Crystal, Symmetry, Method, Remark, Mean AM spin splitting at the HSE06 level [eV]
monoclinic LiMnMoO4F, No. 15, a test of r2SCAN's magnetic order (no splitting calculated), not an altermagnet, 0.000